A neutral Cd vacancy in CdHg2SeTe2 (space group P3m1) (24-atom cell, from the pure elements) was studied in revPBE+D3(BJ) (remark: doubtful: it includes the strain energy of another functional's geometry), where its formation energy equals 2.3 eV. A neutral Te vacancy (site 3 of 4) in ordered CdSe0.2Te0.8 (space group Cm) (30-atom cell, from the pure elements) was studied in DFT (r2SCAN), where its formation energy equals 2.9 eV.